Simulation summary

compound; space group; theory; remark; result
C12H8F3N3O; P-1; r2SCAN+rVV10; -; "electron density-of-states effective mass 10 m₀; Nc at room temperature 8.5e+20 cm^-3; energy of the next conduction band above the lowest one 0.04 eV; hole eff. mass 8.7 m₀; hole density-of-states effective mass 10 m₀; effective valence band density of states (300 K) 7.9e+20 cm^-3"
Sr2RhPuO6; P21/c; r2SCAN; -; V/N 14 Å3/atom
RbO3; P2_1/c; r2SCAN; -; "effective mass of electrons at an angle of 11° to the crystallographic c axis 11 m₀; electron m* (∥ b) 23 m₀; me* at 11° from the (100) plane normal 29 m₀"
TlCa2AcSe4; P2/m; r2SCAN+rVV10; -; "hole effective mass along a direction 4° from [101] 0.34 m₀; hole mass along the b-axis 0.63 m₀; hole effective mass along a direction 3° from [10−1] 11 m₀"
Ta2VB6; P6/mmm; r2SCAN; With all its spins parallel, the crystal lies 1.7 meV per spin above this order in r2SCAN, which is far less than in the model. So its spins don't follow the model, and none of these values can be relied on; average spin moment per V atom including induced moments 0.43 μ_B
NbCoRhGa; F-43m; r2SCAN; -; "ε1 at 633 nm 27; optical dielectric constant (imaginary part, 633 nm) 23"
Bi8S3; R-3m; r2SCAN+rVV10; -; "mean Bader charge on bismuth atoms 0.35 e; mean Bader charge on sulfur atoms -0.93 e"
BaPt4In4; P4_2/nmc; r2SCAN; -; "plasma frequency 4.01 eV; √⟨v_F²⟩ 5.50 ×10⁵ m/s; ρ0λ product 18.6 ×10⁻¹⁶ Ω m²; lowest Drude plasma frequency 3.66 eV; max. plasma freq. 4.18 eV; ρ × λ (best axis) 17.4 ×10⁻¹⁶ Ω m²"